Crystal	Symmetry	Case	Functional	Result
Zn2TiO4	Imma	aluminum interstitial	the study of a defect (r2SCAN, against HSE06's band edges, with one trapped carrier's self-interaction removed)	ΔHf of the defect at EF = E_VBM + Eg/2 in its most favorable growth limit -0.59 eV; interstitial formation energy at mid-gap (elemental reference) -4.18 eV
Ge4Se9	Pca2_1	aluminum-for-germanium substitution	the study of a defect (r2SCAN+rVV10, against HSE06's band edges)	ΔHf of the defect at EF = E_VBM + Eg/2 in its most favorable growth limit 0.13 eV
Bi7Ta3O18	P1	chlorine interstitial	the study of a defect (r2SCAN, against HSE06's band edges)	ΔHf of the defect at EF = E_VBM + Eg/2 in its most favorable growth limit 2.39 eV; interstitial formation energy at mid-gap (elemental reference) 0.53 eV
wurtzite ZnS	-	lithium interstitial	the study of a defect (r2SCAN, against HSE06's band edges)	ΔHf of the defect at EF = E_VBM + Eg/2 in its most favorable growth limit 0.58 eV; interstitial formation energy at mid-gap (elemental reference) -0.70 eV
Al4SnO7	Pmn21	interstitial Fe	the study of a defect (r2SCAN, against HSE06's band edges)	ΔHf of the defect at EF = E_VBM + Eg/2 in its most favorable growth limit 1.37 eV; interstitial formation energy at mid-gap (elemental reference) 1.28 eV
Ba3Mo2O9	R-3c	Ti on Mo's site	the study of a defect (r2SCAN, against HSE06's band edges)	ΔHf of the defect at EF = E_VBM + Eg/2 in its most favorable growth limit 1.55 eV
Mg3Se2S	Cc	gold-for-magnesium substitution	the study of a defect (r2SCAN+rVV10, against HSE06's band edges)	ΔHf of the defect at EF = E_VBM + Eg/2 in its most favorable growth limit 1.18 eV
MgHgTe2	R3m	lithium interstitial	the study of a defect (r2SCAN+rVV10, against HSE06's band edges)	ΔHf of the defect at EF = E_VBM + Eg/2 in its most favorable growth limit 0.21 eV; interstitial formation energy at mid-gap (elemental reference) -1.40 eV
MgSnAsP	I212121	Ga on Sn's site	the study of a defect (r2SCAN+rVV10, against HSE06's band edges)	ΔHf of the defect at EF = E_VBM + Eg/2 in its most favorable growth limit 0.72 eV
ScInSe2	R-3m	phosphorus-for-selenium substitution	the study of a defect (r2SCAN+rVV10, against HSE06's band edges)	ΔHf of the defect at EF = E_VBM + Eg/2 in its most favorable growth limit 0.16 eV
YScO3	Ibca	interstitial Sc	the study of a defect (r2SCAN, against HSE06's band edges)	ΔHf of the defect at EF = E_VBM + Eg/2 in its most favorable growth limit -1.04 eV; interstitial formation energy at mid-gap (elemental reference) -1.04 eV
Ca2MgO3	P-3m1	interstitial Ca	the study of a defect (r2SCAN, against HSE06's band edges)	ΔHf of the defect at EF = E_VBM + Eg/2 in its most favorable growth limit 4.03 eV; interstitial formation energy at mid-gap (elemental reference) 3.54 eV
BiNbO4	Pnna	cobalt interstitial	the study of a defect (r2SCAN, against HSE06's band edges)	ΔHf of the defect at EF = E_VBM + Eg/2 in its most favorable growth limit -0.30 eV; interstitial formation energy at mid-gap (elemental reference) -0.31 eV
NiSi64	R-3m	rhodium-for-silicon substitution	the study of a defect (r2SCAN, against HSE06's band edges)	ΔHf of the defect at EF = E_VBM + Eg/2 in its most favorable growth limit 1.62 eV
Ca4GeN4	P21/c	interstitial P	the study of a defect (r2SCAN, against HSE06's band edges)	ΔHf of the defect at EF = E_VBM + Eg/2 in its most favorable growth limit 3.38 eV; interstitial formation energy at mid-gap (elemental reference) 0.71 eV
olivine-type Er2ZnS4	-	silicon-for-sulfur substitution	the study of a defect (r2SCAN, against HSE06's band edges)	ΔHf of the defect at EF = E_VBM + Eg/2 in its most favorable growth limit 3.26 eV; defect formation energy at mid-gap on the lowest-energy site under the most favorable growth conditions 3.26 eV